DFT results

Q: What does PBEsol give for the Si(001) surface with 1 added P and 1 added H (configuration 863779)?
A: The energy relative to the starting structure is 0.10 eV.